According to MACE-MPA-0 (machine-learned potential), trigonal Hf1 Mn1 O9 Sr3 Ti1 [P3m1] (remark: without LO-TO splitting) has a highest Γ-point phonon frequency of 770 cm⁻¹.

According to r2SCAN meta-GGA, tetragonal Ge1 O4 W1 [P4/mmm] (at 3 GPa) has an a-axis lattice constant of 3.415 Å, a unit-cell edge length c of 4.893 Å, a ρ$_{calc}$ of 9.327 g/cm³, a mean NN distance of 2.093 Å, a minimum first-shell distance around W of 2.089 Å and a distance from W to its farthest first-shell neighbor of 2.089 Å.

According to HSE06 hybrid DFT, rhombohedral As2 Ge1 Te4 [R$\bar{3}$m] ((0001) plane strained biaxially by +1%) has a calculated lowest direct bandgap of 0.473 eV.

According to r2SCAN+D3(BJ), CH3SnNO [Pnma] has a hole eff. mass (directional harmonic avg.) of 3.838 mₑ.

According to DFT-LDA, rhombohedral Cd1 Pb1 S1 Te1 [R3m] (remark: doubtful: it includes the strain energy of another functional's geometry) has an enthalpy of formation of -0.30 eV atom⁻¹.

At the r2SCAN+rVV10 level, orthorhombic tin magnesium selenide SnMgSe$_2$ [Pmmn] shows a median optical transition energy of 2.781 eV.

At the r2SCAN meta-GGA level, monoclinic K4 Pt2 Se1 Te3 [Cm] ((100) plane strained biaxially by +0.8%) shows an a-axis lattice constant of 8.753 Å, a cell length b of 10.27 Å, a unit-cell edge length c of 7.922 Å, a ρ$_{calc}$ of 5.287 g/cm³, a mean NN distance of 2.933 Å and a minimum first-shell distance around Pt of 2.530 Å.

At the OFR2 level, tetragonal Sr-Mg-Al compound Sr$_2$MgAl$_7$ [P$\bar{4}$m2] shows an enthalpy of formation of -0.26 eV atom⁻¹.

According to PET-OMat-S (machine-learned potential), tetragonal Pr-Au-Al compound PrAuAl$_3$ [I4mm] (remark: without LO-TO splitting) has a highest Γ-point phonon frequency of 341 cm⁻¹.

According to r2SCAN+D3(BJ), C14N2H6TeSe [P1] has an enthalpy of formation of 0.09 eV atom⁻¹.

According to DFT (PBEsol), trigonal Lu2 S2 Te1 [P$\bar{3}$m1] has a bulk modulus K of 70 GPa.

According to r2SCAN meta-GGA, orthorhombic Cu2 Ge3 Si1 Sr2 [Amm2] has an enthalpy of formation of -0.43 eV atom⁻¹.

According to rev-vdW-DF2, monoclinic silver gold gallium oxide AgAuGa$_2$O$_4$ [C2] has a hole eff. mass (directional harmonic avg.) of 1.042 mₑ.

At the DFT (PBEsol) level, rhombohedral mercury strontium arsenide Hg$_4$SrAs$_2$ [R$\bar{3}$m] (ε_[11$\bar{2}$0] = -0.8%, uniaxial) shows a V/N of 24.4 Å3/atom.

At the DFT (PBEsol) level, tetragonal Sc-Ti-In compound Sc$_2$TiIn [P4/mmm] shows a lowest optical phonon frequency at Γ (imaginary shown as negative) of 122.8 cm⁻¹.

According to r2SCAN meta-GGA, Ta5CoSi2 [P-4m2] has a ρ$_{calc}$ of 13.56 g/cm³, a mean NN distance of 2.560 Å, an a-axis lattice constant of 5.043 Å, a unit-cell edge length c of 4.909 Å and a mean distance d$_{avg}$ of the 14 nearest atoms from the Ta site of 2.903 Å.

According to HISS, ScIn3C3 [P63/mmc] has a calculated lowest direct bandgap of 1.640 eV.

At the DFT (PBEsol) level, FeCo3Ni2 [Cmmm] shows a density of states within about 0.2 eV of the Fermi energy of 1.081 states/eV per atom, a spin polarisation near the Fermi level of -70.18 %, a shear modulus (VRH average) of 108.5 GPa, an E$_{Hill}$ of 281.3 GPa, a maximum spin magnetic moment on a single atom of 2.576 μB and a ν$_{VRH}$ of 0.296.

At the r2SCAN meta-GGA level, tetragonal zinc vanadium oxide ZnV$_2$O$_4$ [I4$_1$/amd] (at 6 GPa) shows a total magnetic moment per atom of 0.00 μ_B/atom.

According to SCAN, Cr3Al4 [I4/mmm] has a calculated band gap of 0.00 eV.

At the PET-OMat-S (machine-learned potential) level, tetragonal Co-Pt-Fe compound CoPt$_4$Fe$_3$ [I4/mmm] (remark: not the ground state) shows a V/N of 13.8 Å3/atom.

At the rev-vdW-DF2 level, orthorhombic Ca-La-Ir-Zn compound CaLaIrZn [Amm2] (ε_[001] = -0.75%, uniaxial) shows a density of states within about 0.2 eV of the Fermi energy of 0.684 states/eV per atom and an average Fermi velocity of 3.577 10⁵ m/s.

According to HSE06 hybrid DFT, Fe3PtSi4 [R3] has an enthalpy of formation of -0.17 eV atom⁻¹.

At the DFT-LDA level, monoclinic zirconium rhenium telluride Zr$_2$ReTe$_6$ [C2/m] shows a density of states within about 0.2 eV of the Fermi energy of 0.794 states/eV per atom.

According to EAM (force field), triclinic Ta-Mo-Co-Pt compound TaMoCo$_5$Pt [P1] has a bulk modulus K of 177 GPa.

At the r2SCAN+D4 level, Bi2Te3-type In$_2$Te$_3$ (under +6.75% shear between [1$\bar{1}$00] and [11$\bar{2}$0]) shows a density of states within about 0.2 eV of the Fermi energy of 0.259 states/eV per atom.

At the OFR2 level, orthorhombic Nb-Pt-Ag compound Nb$_2$PtAg$_3$ [Pmm2] shows a density of states within about 0.2 eV of the Fermi energy of 0.474 states/eV per atom.

At the PBEsol+DMFT level, tetragonal bismuth iron oxide BiFeO$_3$ [P4mm] shows a largest persistent d-electron local moment in the paramagnet of 4.662 μB and a largest instantaneous d-shell magnetic moment of 4.694 μB.

According to DFT (PBEsol), Hg2Zn3S4Te [R3m] (remark: without LO-TO splitting) has a highest Γ-point phonon frequency of 326 cm⁻¹.

According to DFT (PBEsol), orthorhombic Ge1 S2 Si1 Y4 [Cmmm] has a V/N of 22.3 Å3/atom.

According to r2SCAN meta-GGA, tetragonal Ga2 Ge1 Ir4 Mg4 Si1 [I4mm] has a density of states within about 0.4 eV of the Fermi energy of 0.255 states/eV per atom.

According to DFT (PBEsol), orthorhombic ordered Mg$_{0.4}$Zn$_{0.6}$Se [Imm2] has a hole eff. mass (directional harmonic avg.) of 0.348 mₑ.